{"formula": "V2MoRu3", "sg": "P4/mmm", "case": "neutral V-on-Ru antisite (14-fold site), 24-atom cell", "xc": "DFT (r2SCAN)", "mean outward displacement of first-shell atoms from the defect site [Å]": -0.020, "maximum host-atom displacement [Å]": 0.035}
{"formula": "ZrPt6Al", "sg": "P4/mmm", "case": "neutral vacant Pt site (VPt) (next to 4 Al and 8 Pt), periodic cell with 32 atoms", "xc": "DFT (r2SCAN)", "mean outward displacement of first-shell atoms from the defect site [Å]": -0.051, "maximum host-atom displacement [Å]": 0.059}
{"formula": "Y2NiAl8", "sg": "P4/mmm", "case": "neutral vacant Y site (VY), periodic cell with 33 atoms", "xc": "DFT (r2SCAN)", "mean outward displacement of first-shell atoms from the defect site [Å]": -0.108, "maximum host-atom displacement [Å]": 0.147}
{"formula": "In5Al3P7Sb", "sg": "Pm", "case": "neutral In on the P site (InP) (site 7 of 7), periodic cell with 32 atoms", "xc": "DFT (r2SCAN)", "mean outward displacement of first-shell atoms from the defect site [Å]": 0.180, "maximum host-atom displacement [Å]": 0.324}
{"formula": "MgPt6Al", "sg": "P4/mmm", "case": "neutral vacant Al site (VAl), periodic cell with 32 atoms", "xc": "DFT (r2SCAN)", "mean outward displacement of first-shell atoms from the defect site [Å]": -0.011, "maximum host-atom displacement [Å]": 0.018}
{"formula": "Li2Cu2TiS4", "sg": "I-42m", "case": "neutral vacant Cu site (VCu), periodic cell with 36 atoms", "xc": "DFT (r2SCAN)", "mean outward displacement of first-shell atoms from the defect site [Å]": 0.101, "maximum host-atom displacement [Å]": 0.116}
{"formula": "Zr2Pt3Se10", "sg": "P-3m1", "case": "neutral vacant Pt site (VPt) (site 2 of 2), periodic cell with 45 atoms", "xc": "r2SCAN+D3(BJ)", "mean outward displacement of first-shell atoms from the defect site [Å]": -0.154, "maximum host-atom displacement [Å]": 0.506}
{"formula": "Ga4Al3As7", "sg": "R3", "case": "neutral Al-on-Ga antisite (site 2 of 2), 42-atom cell", "xc": "DFT (r2SCAN)", "mean outward displacement of first-shell atoms from the defect site [Å]": -0.001, "maximum host-atom displacement [Å]": 0.003}